First-principles data

At the r2SCAN0+SOC level, HgCd2STe2 (Cm) shows a theoretical band gap of 1.54 eV.